Calculations on Ga substituting for Si at an a-type threading edge dislocation (TED) in hexagonal silicon carbide (space group P63mc, no. 186) (4H, Burgers vector b = 1/3⟨11-20⟩, dislocation line ∥ [0001], (1-100) glide plane, most stable core found, one defect every 10.1 Å along the dislocation) with DFT (r2SCAN) (remark: not checked against measurements) yield a transition level above the bulk valence band (0/-1, at the core) of 1.04 eV and a transition level above the bulk valence band (0/-1, in the bulk) of 0.11 eV.